Crystal, Case, Method, Remark, Result
Ga on As's site near the interface of pseudomorphic In0.5Ga0.5As on InP(001), "3.8 Å into the In0.5Ga0.5As from interface 1, at a site bonded to 2 Ga + 2 In", HISS, one site in one model; shallow levels aren't counted, "stable defect charge at EF − EV = 0, with EV that of In0.5Ga0.5As 1 e; stable charge state at the CBM of In0.5Ga0.5As -1 e"
polar orthorhombic (Pca21) ZrO2 with Ca on 6.25% of the cation sites and Nb on 12.5% of the cation sites, "stress-free, one quasi-random Zr26Nb4Ca2O64 cell", r2SCAN, not checked against measurements, one third of the trace of the optical dielectric tensor 5.12
"initially bare Cu(100), after adsorbing 23.7 F per nm²", "removal of one surface atom as CuF2(g), 1.01 nm² cell", r2SCAN+rVV10, "not checked against measurements; a rebuilt layer, which a real surface needn't reach; an upper bound", "energy of removal at the most favourable site found, using surface ligands where any are needed 3.61 eV"
Si, "substitutional Au atom paired with a substitutional Te atom, charge +1, spin 1, about C3v symmetry, nucleus: Si with 4 Si at 2.35 to 2.36 Å, 5.92 Å from the atom with the most spin, mean of 6 alike", HSE06, the ground state is unsure; the isotropic part lacks core polarization, A_iso(²⁹Si) -10.3 MHz; anisotropic ²⁹Si hyperfine constant b (A∥ = a + 2b) -2.32 MHz